compound; space group; functional; interband imaginary permittivity ε″ at 0.5 eV; interband imaginary permittivity ε″ at 0.75 eV; interband imaginary permittivity ε″ at 1 eV; interband imaginary permittivity ε″ at 1.25 eV; interband imaginary permittivity ε″ at 1.5 eV; interband imaginary permittivity ε″ at 2 eV
rhombohedral EuNi₅In; R3̄m; r²SCAN; 96; 73; 47; 35; 29; 20